With DFT (r2SCAN), we obtain for an In atom (bonded to 6 O; 3.87 Å from the defect) at an O vacancy (charge +2; the missing O was bonded to 1 In, 1 Ga and 2 Zn; nearest metals Zn at 2.1 Å, Zn at 2.3 Å, In at 2.5 Å, Zn at 3.0 Å and Ga at 3.1 Å) in amorphous phase of InGaZnO₄ (3 K/ps quench) (remark: such values missed their lab check, which had only other elements; a learned potential made the glass; includes a lasting rearrangement of the glass) a QCC C_Q for In-115 of 213 MHz and an EFG asymmetry parameter η of 0.18.